[r2SCAN molecular dynamics] hydroxylated monoclinic HfO2(-111), with 2.3 terminal OH, 2.3 bridging OH and 2.3 H2O per nm², recoil ejection of OH from the surface, 8.088 eV center-of-mass recoil of OH along the outward normal, with its O atom 0.56 Å below the highest atom and 1 O-Hf bond to the substrate, cell area 1.31 nm², T = 0 K, one trajectory (remark: the fragment may still share charge with the slab where its flight was stopped): outward z-displacement of OH at time 5.74 fs = 0.54 Å, outward z-displacement of OH at time 11.95 fs = 1.07 Å, outward z-displacement of OH at time 17.64 fs = 1.51 Å, outward z-displacement of OH at time 25 fs = 2.04 Å, outward z-displacement of OH at time 32.88 fs = 2.56 Å, outward z-displacement of OH at time 41.33 fs = 3.07 Å